compound; symmetry; system; theory; result
normal spinel ZnV2O4; -; (111) facet; r²SCAN; surface energy 1.6 J m-2
chalcopyrite cadmium germanium diarsenide; I-42d; -; HSE06+D3; mean atomic volume 24 Å³/atom
Ni5Rh3; Cmmm; -; r²SCAN; ΔEf 0.0 eV per atom
TiCrAs; P-62m; (20-21) surface, no spin; GGA-PBEsol; workfunction 4.1 eV
intermetallic MgGaAl; Pnma; -; r²SCAN; ΔEf -0.1 eV per atom
Al2GeO5; Cmcm; -; r²SCAN; incompressibility 217 GPa
Ba15SrTe8O40; P1; -; r²SCANh; calculated band gap 4.3 eV
Sc3MgAl; Cmcm; -; r²SCAN; ΔEf -0.2 eV per atom
iron aluminum germanide Fe6AlGe; R-3m; -; r²SCAN; ΔEf -0.1 eV per atom
AlF3; Cmcm; interstitial Cu; r²SCAN, against HSE06's band edges; "donor ionisation energy (EC − ED) 3.34 eV; defect acceptor level above the valence band edge 9.17 eV; energy separation between the deepest defect level and the nearest band edge 3.34 eV"
barium molybdenum nitride Ba3MoN3; R-3; (10-11) facet; r²SCAN; workfunction 2.3 eV
InGaS3; P61; -; r²SCAN+rVV10; ΔEf -0.8 eV per atom